* ordered Si2.5Ge0.5C2 (space group I-4), -1% equibiaxial strain in (001): PBE energy relative to the unstrained cell 2.569 meV/atom, mean in-plane stress, positive in tension -3.423 GPa
* cubic perovskite SnPbO3: PBE lattice constant a 4.126 Å, density 8.838 g/cm³, mean distance to the nearest neighbour 2.234 Å; vs measured: SnPbO3 (phase not stated): density = 8.1 g/cm³
* ordered GaAs0.8Sb0.2 (space group R3m): PBE volume 25.0 Å³/atom
* Sn4CGe3 (space group Amm2): PET-OMat-S (machine-learned potential) volume 26.3 Å³/atom
* ordered ZnS0.5Se0.5 (space group P3m1): Stillinger-Weber (force field) volume 21.3 Å³/atom
* AlCu3 (space group Pmmn): MACE-MPA-0 (machine-learned potential) volume 12.4 Å³/atom
* Al2BiLaO6 (space group R32), +2% biaxial strain in (0001), no Poisson relaxation: HSE06@PBE calculated smallest direct gap 3.834 eV
* AlNaHg2As2 (space group Ibam): PBE energy of formation -0.16 eV/atom
* HfZrO4 (space group P-4m2): LDA volume 10.7 Å³/atom
* VWN2 (space group P3m1): LDA density of states within about 0.2 eV of the Fermi level 0.803 states/eV per atom, mean Fermi velocity 2.023 10⁵ m/s
* Ga3Ni12Hf (space group P4/mmm), +2% biaxial strain in (001), no Poisson relaxation: LDA net moment 0.03 μB/atom
* ordered Ga0.5Al0.5As0.5Sb0.5 (space group R3m), +2% equibiaxial strain in (0001): PET-OMat-S (machine-learned potential) (remark: without LO-TO splitting) top optical phonon 341 cm-1
* Co3Fe4Mn (space group Cmm2), +1.5% equibiaxial strain in (001): PBE density of states within about 0.2 eV of the Fermi level 1.005 states/eV per atom, spin polarisation near the Fermi level -12.43 %, largest spin moment on one atom 2.629 μB, mean in-plane stress, positive in tension 4.835 GPa
* SnSi4C5 (space group P3m1), +0.75% biaxial strain in the (0001) plane: SevenNet-l3i5 (machine-learned potential) energy relative to the unstrained cell 1.930 meV/atom, mean in-plane stress, positive in tension 3.517 GPa
* ordered PdGe0.5Si0.5 (space group P21), -0.8% equibiaxial strain in (001): PET-OMAD-S (machine-learned potential) (remark: doubtful: it relaxed to a cell whose proportions differ from the given one's by over 8%) volume 14.7 Å³/atom
* WTa (space group P2/m), -0.5% strain applied along the [100] axis: PET-MAD-S 1.6 (machine-learned potential) energy relative to the unstrained cell 0.277 meV/atom, uniaxial stress, positive in tension -1.056 GPa
* Tl2CO3 (space group C2/m), +1.5% equibiaxial strain in (010): mBJ (remark: doubtful) mean electron mass 0.76 m_e
* wurtzite GaAs (space group P63mc), -1.2% biaxial strain in the (0001) plane: LDA energy relative to the unstrained cell 3.547 meV/atom, mean in-plane stress, positive in tension -2.196 GPa
* Sc2AlLaO6 (space group P-3m1): r²SCAN hole mass (harmonic mean over directions) 1.273 m_e
* CuAu-type In0.5Ga0.5As, -1.5% equibiaxial strain in (001): PBE energy relative to the unstrained cell 3.445 meV/atom, mean in-plane stress, positive in tension -1.332 GPa
* Si3GeSn2 (space group Imm2), -0.8% strain applied along the [001] axis: r²SCAN volume 24.9 Å³/atom
* SnSi2Ge3 (space group Cc): PBE density 4.470 g/cm³, mean distance to the nearest neighbour 2.462 Å, lattice constant a 7.092 Å, lattice constant b 12.31 Å, lattice constant c 7.083 Å, β of the conventional cell 109.2 °
* NiSi (space group Pmmn), +0.75% equibiaxial strain in (001): r²SCAN density of states within about 0.2 eV of the Fermi level 0.274 states/eV per atom, mean Fermi velocity 6.007 10⁵ m/s
* Cu2SrO2 (space group I41/amd), -0.8% equibiaxial strain in (001): PBE (remark: without LO-TO splitting) top optical phonon 580 cm-1